DFT results

Calculations on Zr on Hf's site next to interstitial H in monoclinic HfO2 in P21/c (net spin 0 μB at charge +1 and 1 μB at charge 0) with DD-r2SCAN (remark: one charge is never the lowest (negative U); such values missed their lab check) yield a Franck–Condon energy E_FC in final charge state +1, from the ground-state geometry of initial charge state 0 of 1.01 eV, a Huang–Rhys factor for lattice relaxation after the charge-state change 0 → +1, evaluated in charge state +1 of 21, an effective mode energy in charge state +1, one-dimensional +1/0 configuration coordinate of 41 meV and an effective mode energy in charge state 0, one-dimensional +1/0 configuration coordinate of 38 meV.